| Formula | Space group | System | Functional | Remark | Result |
|---|---|---|---|---|---|
| GaN | - | Zn_{Ga}–Al_{Ga} center, q = -1 | r²SCAN | such values missed their lab check, which had only other elements | initial-state chemical shift of the Ga 2p binding energy with respect to the defect-free host, averaged over 4 atoms located 2.7 Å from the center of the defect -0.47 eV; Ga 2p binding energy shift relative to defect-free bulk in the initial-state approximation (single atom 3.5 Å from the defect centre) -0.27 eV; Ga 2p binding energy shift relative to defect-free bulk in the initial-state approximation (single atom 3.6 Å from the defect centre) -0.47 eV; Ga 2p binding energy shift relative to defect-free bulk in the initial-state approximation (single atom 4.2 Å from the defect centre) -0.25 eV |
| β-Ga2O3 | C2/m | Ge on Ga's site next to Mg on Ga's site, charge 0, on the Ga site with 4 O at 1.84 to 1.87 Å and the Ga site with 6 O at 1.94 to 2.07 Å | r²SCAN | such values missed their lab check, which had only other elements | initial-state chemical shift of the Ga 2p binding energy with respect to the defect-free host, averaged over 2 atoms located 2.7 Å from the center of the defect 0.01 eV; Ga 2p binding energy shift relative to defect-free bulk in the initial-state approximation (single atom 4.0 Å from the defect centre) -0.25 eV; Ga 2p binding energy shift relative to defect-free bulk in the initial-state approximation (single atom 4.1 Å from the defect centre) 0.26 eV; Ga 2p binding energy shift relative to defect-free bulk in the initial-state approximation (single atom 4.5 Å from the defect centre) -0.18 eV |